At the PBEsol level, C1 N4 Ta2 Ti3 (Cm) shows an electronic density of states near the Fermi level (within about 0.2 eV) of 0.583 states/eV per atom.
At the r2SCAN level, Hg2 Se2 Sn1 Te1 (I4/mmm) shows an electronic density of states near the Fermi level (within about 0.2 eV) of 0.267 states/eV per atom.
At the r2SCAN+rVV10 level, Cd2 Hg2 Se1 Te3 (Pmmm) (remark: doubtful) shows an electronic density of states near the Fermi level (within about 0.2 eV) of 0.371 states/eV per atom.
At the PBEsol level, RuFe2Co (P4/mmm) shows an electronic density of states near the Fermi level (within about 0.2 eV) of 1.343 states/eV per atom, an average Fermi velocity of 2.415 10⁵ m/s, a spin polarisation in the vicinity of the Fermi level of -11.41 % and a highest spin moment of any atom of 2.572 μB.
According to revPBE, PbGeCSi (R3m) (at 8 GPa) has an electronic density of states near the Fermi level (within about 0.2 eV) of 0.350 states/eV per atom and an average Fermi velocity of 9.649 10⁵ m/s.
According to r2SCAN, Ni1 Pd1 Pt2 Si4 (Pm) (-1.5% biaxial strain in the (001) plane) has an electronic density of states near the Fermi level (within about 0.2 eV) of 0.258 states/eV per atom.
At the r2SCAN level, ZrTiN2 (R-3m) (on the lattice of ZrMoN2) shows an electronic density of states near the Fermi level (within about 0.2 eV) of 0.390 states/eV per atom.
According to PBE, WSnSe4 (P-6m2) has an electronic density of states near the Fermi level (within about 0.2 eV) of 0.320 states/eV per atom.
At the PBEsol level, Ag1 Gd1 Pb1 (P6_3/mmc) (remark: doubtful) shows an electronic density of states near the Fermi level (within about 0.2 eV) of 0.738 states/eV per atom and a spin polarisation in the vicinity of the Fermi level of -41.14 %.
According to LDA, HfVS4 (P-6m2) (+1.6% biaxial strain in the (0001) plane) has an electronic density of states near the Fermi level (within about 0.2 eV) of 0.441 states/eV per atom, a spin polarisation in the vicinity of the Fermi level of -51.32 % and a highest spin moment of any atom of 0.623 μB.
At the PBE level, SiSn (R3m) shows an electronic density of states near the Fermi level (within about 0.2 eV) of 0.111 states/eV per atom.
According to PBE, Cl8 Nb1 Sb1 (C2/m) has an electronic density of states near the Fermi level (within about 0.2 eV) of 0.271 states/eV per atom.
At the LDA level, Hf1 Nb2 Si4 Ti1 (Pmmm) (at 10 GPa) shows an electronic density of states near the Fermi level (within about 0.2 eV) of 0.480 states/eV per atom.
According to PBE, Nb1 Pt2 Se4 Te2 (C2/m) has an electronic density of states near the Fermi level (within about 0.2 eV) of 0.749 states/eV per atom.
At the SCAN level, Ir2 Pd1 (I4/mmm) (+1.6% biaxial strain in the (001) plane, other dimensions held) shows an electronic density of states near the Fermi level (within about 0.2 eV) of 1.111 states/eV per atom, an average Fermi velocity of 4.335 10⁵ m/s, an E(ε) − E(0) of 15.12 meV atom⁻¹ and an average in-plane stress (σxx + σyy)/2 (tensile > 0) of 10.31 GPa.
At the PW91 level, Ag3 Cd1 (Pnnm) (-1% biaxial strain in the (100) plane) shows an electronic density of states near the Fermi level (within about 0.2 eV) of 0.266 states/eV per atom.